Simulation summary

crystal; space group; method; hole mass in the lightest direction [mₑ]; hole mass in the heaviest direction [mₑ]; holes' distance to the next band at their edge [eV]; electrons' least distance to the next band, among the states near their edge [eV]; holes' least distance to the next band, among the states near their edge [eV]; distance from the electrons' edge to the other spin's [eV]
Hf₃Ba₄PoO₁₂; P4/mbm, #127; a calculation of effective masses (r2SCAN on HSE06's structure, without spin-orbit coupling); 0.16; 27.29; 2.44; 0.00; 2.33; 0.00